DFT results

Formula; Space group; Case; Method; Result
Sr2SF2; P-3m1; temperature: 300; HSE; lattice thermal cond. κ_latt ∥ c (T = 300 K, HSE06, Boltzmann eq.) 4.92 W/mK
YSc4O; Cmcm; -; isotropic Eliashberg theory in r2SCAN; Tc from the isotropic Eliashberg equations using r2SCAN with any SOC correction applied 0.6 K
SnGeO4; Cmmm; -; HSE; calculated Eg 2.97 eV
RuAgSn4; I422; -; r2SCAN+rVV10; "shear modulus 44 GPa; modulus of elasticity 117 GPa"